First-principles data

Calculations on CdMg2O8Zn5 [Cm, #8] ((001)-plane biaxial strain: +1%) with PBEsol yield a volume of 12.5 Å³ per atom.

With PBEsol, we obtain for GaAlO3 [P21] (+1.5% uniaxial strain along [100], other dimensions held) a strain energy E_s of 0.857 meV/atom and a uniaxial normal stress (compression negative) of 1.656 GPa.

With MACE-MPA-0 (machine-learned potential), we obtain for FeIr3Ni2Si3 [P3m1, #156] a volume of 14.0 Å³ per atom.

Calculations on tin diselenide (SnSe2) [Pa-3, #205] with optB88-vdW yield an energy relative to the 1T phase of 33.88 meV/atom.